Within DFT (r2SCAN), (SnO₂)₀.₄₆₁(In₂O₃)₀.₂₁₂(SiO₂)₀.₃₂₇ glass (remark: a learned potential made the glass) is found to have a zero-frequency dielectric constant of 12.4.
As₄₄Se₅₆ glass (at.%) was studied in DFT (r2SCAN) (remark: a learned potential made the glass), where its zero-frequency dielectric constant equals 10.5.